Calculated properties

Crystal  System  Functional  Remark  Result
V_O–F complex near the Si(001)/HfO2 interface  d = 6.5 Å from interface 1 (upper Si(001)/a-HfO2 interface) into amorphous HfO2  HSE06  one site in one model; a lower structure may be missing; not checked against measurements  dissociation energy to release a free F atom with the Fermi level at the VBM of Si (positive if bound) 5.73 eV; F binding energy with respect to the isolated atom, Fermi energy at the centre of the Si band gap (positive if binding is favourable) 6.29 eV
V_O–F pair near the monoclinic HfO2(001)/amorphous SiO2 heterointerface  2.0 angstroms inside the SiO2 (amorphous) from interface 1  r2SCAN  one site in one model; not checked against measurements  E_bind of F (isolated-atom reference, positive = stable against loss of the atom), same charge +1 with and without the atom 7.06 eV; binding energy (positive if bound) relative to a free F atom (Fermi level at the VBM of monoclinic HfO2) 3.63 eV; binding energy (positive if bound) relative to a free F atom (Fermi level at mid-gap of monoclinic HfO2) 5.93 eV
near-interfacial C DB (three back bonds to Si) with added F in model 2 of a stack of SiO2 on {0001}-oriented 4H-SiC  1.0 Å from the SiO2/4H-SiC(000-1) C-face interface (interface 2), on the 4H-SiC side  r2SCAN  one site in one model; the site was built around H, so may be tight; a lower structure may be missing; not checked against measurements  E_bind of F (isolated-atom reference, positive = stable against loss of the atom), same charge 0 with and without the atom 3.55 eV; binding energy relative to an isolated F atom (positive if bound) with the Fermi level at the 4H-SiC valence band maximum 3.55 eV; energy released on binding a free F atom with the Fermi level in the middle of the 4H-SiC band gap 3.47 eV; binding energy relative to an isolated F atom with the Fermi level at the conduction band minimum of 4H-SiC (positive = bound) 2.16 eV
V_O–F complex near the o-Hf0.5Zr0.5O2(100)/a-SiO2 interface  5.7 angstroms inside the SiO2 (amorphous) from interface 1  r2SCAN  one site in one model; includes a wider rearrangement of the stack; not checked against measurements  E_bind of F (isolated-atom reference, positive = stable against loss of the atom), same charge +1 with and without the atom 5.60 eV; binding energy (positive if bound) relative to a free F atom (Fermi level at the VBM of orthorhombic Hf0.5Zr0.5O2) 3.07 eV; binding energy (positive if bound) relative to a free F atom (Fermi level at mid-gap of orthorhombic Hf0.5Zr0.5O2) 5.30 eV
Si dangling bond (backed by three O) with added F near the interface of SiO2 on Si0.75Ge0.25(001) strained to Si  3.6 angstroms inside the SiO2 (amorphous) from interface 2  r2SCAN  one site in one model; the site was built around H, so may be tight; a lower structure may be missing; not checked against measurements  E_bind of F (isolated-atom reference, positive = stable against loss of the atom), same charge 0 with and without the atom 7.04 eV; Eb vs. free F atom (EF = EV of Si0.75Ge0.25, positive when bound) 7.04 eV; BE w.r.t. free F atom (positive = bound, midgap EF in Si0.75Ge0.25) 7.04 eV; BE w.r.t. free F atom (positive = bound, EF at Si0.75Ge0.25 CB edge) 7.04 eV
F added to a regular Ge-Ge bond near the nitridated GeO2/Ge(001) interface  1.1 Å deep in Ge, measured from interface 2  HISS  one site in one model; the passivant doesn't stay bonded at the defect; not checked against measurements  Eb vs. free F atom (EF = EC of Ge, positive if bound) 3.44 eV
V_O + F near the interface of a-Al2O3 on a-SiO2  0.5 angstroms inside the Al2O3 (amorphous) from interface 2  HISS  one site in one model; not checked against measurements  E_bind of F (isolated-atom reference, positive = stable against loss of the atom), same charge 0 with and without the atom 5.07 eV; energy released on binding a free F atom, with the Fermi level at the conduction-band minimum of amorphous Al2O3 6.85 eV
(V_O + F) complex near the interface of an amorphous Al2O3 layer on SnO(001)  at a depth of 2.7 Å in the SnO from interface 1  HSE06+D3(BJ)  one site in one model; its depth differs with its charge; not checked against measurements  E_bind of F (isolated-atom reference, positive = stable against loss of the atom), same charge 0 with and without the atom 4.61 eV